We ran r2SCAN on Ta6Mo5Zn in Immm and found that its density of electronic states at εF is 0.63 per eV per atom.

We ran r2SCAN+rVV10 on K2Sc2Bi2S in I4/mmm and found that its potassium electric field gradient (Vzz) is -0.78 ×10²¹ V/m², its EFG asymmetry parameter η at the K site is 0.00, its K quadrupolar coupling constant CQ (absolute value) is 1.13 MHz, its max. NQR freq. (K) is 0.566 MHz, its scandium electric field gradient (Vzz) is -4.19 ×10²¹ V/m² and its EFG asymmetry parameter η at the Sc site is 0.76.

When hexagonal Y₃Mg₃RhCuGa in P6̄ is calculated with r2SCAN, the ε1 at 633 nm is -4.1 and the imaginary part of the dielectric function at 633 nm is 21.

When hexagonal Ta₄InSiC₂ in P6̄m2 is calculated with r2SCAN, the ρλ product along the least favorable axis is 48.3 ×10⁻¹⁶ Ω m².

When tetragonal Y₂RhIr in P4/mmm is calculated with r2SCAN, the ΔEf is -0.9 eV/atom.

When tetragonal CaIrGa₃ in I4mm is calculated with r2SCAN, the ε1 at 633 nm is -15 and the imaginary part of the dielectric function at 633 nm is 17.

We ran r2SCAN on Pd12Au3Ga in P4/mmm and found that its closest Pd–Ga contact distance is 2.70 Å, its nearest-neighbour spacing d(Pd–Pd) is 2.70 Å and its closest Pd–Au contact distance is 2.80 Å.

When Cs2Ac2PuO6 in C2/m is calculated with r2SCAN, the hull distance is 50 meV per atom, the E_coh per atom is 5.53 eV/atom, the D_calc is 6.82 g/cm³ and the formation enthalpy with spin-orbit coupling is -2.929 eV/atom.

When orthorhombic CaY₃In₂ in Pmma is calculated with r2SCAN, the C11 is 94.7 GPa, the C12 is 20.3 GPa, the C13 is 20.5 GPa, the C22 is 100 GPa, the C23 is 44.3 GPa and the C33 is 97.7 GPa.

We ran HSE06 on SbOBr in C2/m and found that its computed Eg (direct) is 3.02 eV, its computed E_gap with SO coupling is 2.98 eV and its computed minimum vertical band gap in the presence of SOC is 2.98 eV.

We ran r2SCAN on triclinic Li₂Cd₃(SeO₃)₄ in P1̄ and found that its effective mass of holes at 17° to the ac-plane normal is 2.2 m_e, its hole effective mass at 7° from the a axis is 3.4 m_e and its out-of-plane hole effective mass (⊥ ab) is 46 m_e.

We ran r2SCAN on tetragonal ScTi₂AlC in P4/mmm and found that its modulus of rigidity is 108 GPa, its E is 258 GPa, its ν is 0.19, its D_calc is 3.82 g/cm³, its bulk modulus (K) is 140 GPa and its AU is 0.13.